Computed values

Formula; Space group; Functional; Computed minimum direct energy gap [eV]; Computed band-gap energy (incl. SOC) [eV]
C7H9ClN4O4S; P-1; HSE06; 2.83; 2.74